Formula & Symmetry & Case & Theory & Remark & Photon energy at which the absorption coefficient reaches 1 μm⁻¹ with spin-orbit coupling [eV] \\
\hline
tetragonal Cu2BeSiTe4 & I-42m, tetragonal & gap: HSE06, wavelength: 589, thickness: 500 & r2SCAN with spin-orbit coupling, by independent particles and with the shift to HSE06's gap, where absorption reaches 1 per μm & by direct transitions alone, 0.35 eV above the indirect gap & 1.01 \\